Calculated properties

At the WC level, the (11-20) Pb2MgS2Se surface [No. 156] (8.1 Å film) shows a calculated E_gap of 1.75 eV.
At the HSE06 level, the (110) Cu2Au surface [No. 139] (10.8 Å film) shows a calculated E_gap of 0.00 eV.